DFT results

Task: estimate the BEEF-vdW result for a neutral vacancy on the Pt sublattice (site 1 of 4) in Mn$_2$Pt$_9$Pd [P4/mmm] (48-atom cell, from the pure elements) (remark: doubtful: it includes the strain energy of another functional's geometry).
Answer: formation enthalpy 1.2 eV

Q: What does HSE12s give for Sc$_2$Ni$_3$Zn [P6$_3$/mmc]?
A: The D(E) averaged from about 0.4 eV below to about 0.4 eV above E$_F$ is 0.469 states/eV per atom.